{"compound": "In₄GaPAs₄", "space_group": "No. 44", "method": "SevenNet-0 (machine-learned potential)", "bulk modulus [GPa]": 47}
{"compound": "YLuAl₂O₆", "space_group": "No. 146", "method": "MACE-MPA-0 (machine-learned potential)", "bulk modulus [GPa]": 179}
{"compound": "PbSnSTe", "space_group": "No. 160", "method": "PET-OMat-S (machine-learned potential)", "bulk modulus [GPa]": 34}
{"compound": "Ga₆TeSe₅", "space_group": "No. 8", "method": "SevenNet-l3i5+D3(BJ) (machine-learned potential)", "bulk modulus [GPa]": 28}
{"compound": "In₂Ga₂As₂SbP", "space_group": "No. 6", "method": "PET-MAD-S 1.6 (machine-learned potential)", "bulk modulus [GPa]": 57}
{"compound": "Rb₄PdPtC₄", "space_group": "No. 12", "method": "DFT-PBE", "bulk modulus [GPa]": 33}
{"compound": "MnFeTe₂", "space_group": "No. 164", "method": "MACE-MPA-0 (machine-learned potential)", "bulk modulus [GPa]": 45}
{"compound": "LiCaHSiO4", "space_group": "P21", "method": "MACE-MPA-0+D3(BJ) (machine-learned potential)", "bulk modulus [GPa]": 82}
{"compound": "WMoSSe₃", "space_group": "No. 31", "method": "r2SCAN+D3(BJ)", "bulk modulus [GPa]": 54}
{"compound": "AlB₄N₅", "space_group": "No. 160", "method": "GFN1-xTB (tight binding)", "bulk modulus [GPa]": 292}
{"compound": "c-BAs", "measured": "bulk modulus = 148 GPa (cubic)", "method": "AM05", "bulk modulus [GPa]": 140}
{"compound": "zinc-blende Si₀.₅Ge₀.₅", "space_group": "No. 216", "method": "DFT (r2SCAN)", "bulk modulus [GPa]": 85}
{"compound": "Nb₅CN₄", "space_group": "No. 87", "method": "PET-OMat-S (machine-learned potential)", "bulk modulus [GPa]": 284}
{"compound": "MgAg", "space_group": "No. 166", "measured": "MgAg (beta', Pm-3m): bulk modulus = 68.6 GPa (single crystal, 77 K, from single-crystal elastic constants)", "method": "PET-MAD-S 1.6 (machine-learned potential)", "bulk modulus [GPa]": 53}
{"compound": "Pb₄SSeTe₂", "space_group": "No. 160", "method": "DFT (LDA)", "bulk modulus [GPa]": 54}
{"compound": "Sc₂AlInO₆", "space_group": "No. 146", "method": "DFT-PBEsol", "bulk modulus [GPa]": 190}
{"compound": "CoPt2NiSi2", "space_group": "R3m", "method": "MACE-MPA-0 (machine-learned potential)", "bulk modulus [GPa]": 180}
{"compound": "SnGeSi₂O₈", "space_group": "No. 6", "method": "SevenNet-l3i5+D3(BJ) (machine-learned potential)", "bulk modulus [GPa]": 244}
{"compound": "In2GaP2Sb", "space_group": "P3m1", "method": "DFT-PBEsol", "bulk modulus [GPa]": 58}
{"compound": "Na3TlTe3", "space_group": "Pm-3m", "method": "MACE-MPA-0 (machine-learned potential)", "bulk modulus [GPa]": 23}
{"compound": "Mg3ZnCd2S3Se3", "space_group": "Cm", "method": "PET-MAD-S 1.6 (machine-learned potential)", "bulk modulus [GPa]": 55}
{"compound": "YScN₂", "space_group": "No. 123", "method": "DFT-PBE", "bulk modulus [GPa]": 175}
{"compound": "ordered Hg₀.₅Zn₀.₅S", "space_group": "No. 156", "method": "PET-MAD-S 1.6 (machine-learned potential)", "bulk modulus [GPa]": 63}
{"compound": "Sn4S6TeSe", "space_group": "R3m", "method": "MACE-MPA-0+D3(BJ) (machine-learned potential)", "bulk modulus [GPa]": 45}